DFT results

r²SCAN+rVV10 run on NbP(001) on a Pt₅Se₄(001) substrate (remark: the work of separation and contact potential missed their lab checks) finished: work of separation W_sep = 1.43 J m⁻², work function difference (film minus the substrate) = -0.75 eV